Simulation summary

r2SCAN+U run on orthorhombic copper(II) tantalate finished: absolute local spin moment on Cu including SOC = 0.70 μ_B